In the lab, unstrained BiFeO3 (R3c) shows an ordered moment of 3.8 μB (for Fe, approximate). Within r2SCAN+rVV10, rhombohedral bismuth ferrite (+2% biaxial strain in the (10-10) plane, other dimensions held) is found to have a largest single-site spin moment (m_max) of 3.889 μ_B, a strain energy of 7.270 meV atom⁻¹ and a ⟨σ_∥⟩ (tension positive) of 4.441 GPa.